According to DFT (LDA), monoclinic RbHI2 (No. 15) has a CBM effective mass of 0.33 m0.
According to DFT-r2SCAN, monoclinic Cs2TeSOF4 (No. 8) has a CBM effective mass of 1.05 m0.
According to DFT-PBEsol, In3GaAl2Sb6 (P-4m2) (remark: doubtful: the gap is so narrow that the bands may be inverted) has a CBM effective mass of 0.02 m0.
According to DFT-HSE06, monoclinic Li2SiS3 (No. 9) has a CBM effective mass of 0.47 m0.
According to DFT-PBEsol, cubic ZrAg3NaSe4 (No. 215) has a CBM effective mass of 0.25 m0.
According to DFT-PBEsol, monoclinic Cd4As3P5 (No. 3) has a CBM effective mass of 0.26 m0.
At the r2SCAN+D3(BJ) level, monoclinic AlLu3C2F4 (No. 8) shows a CBM effective mass of 0.68 m0.
According to TM, tetragonal GaYO2Se (No. 99) (remark: doubtful: the cell isn't fully relaxed) has a CBM effective mass of 0.21 m0.